| compound | symmetry | system | theory | result |
|---|---|---|---|---|
| SiSn | P-6m2 | - | PBE | lattice constant a 4.273 Å; lattice constant c 7.050 Å; density 4.374 g/cm³; mean distance to the nearest neighbour 2.504 Å; shortest distance between two atoms other than H 2.383 Å |
| TlAlPAs | Pmm2 | substitutional Si impurity at the P site, sublattice concentration 1/8 | PBE | lattice constant a 4.139 Å; lattice constant b 4.186 Å; lattice constant c 5.976 Å; mean distance from the doped site to its 4 nearest neighbours 2.532 Å; change in volume per atom 0.445 % |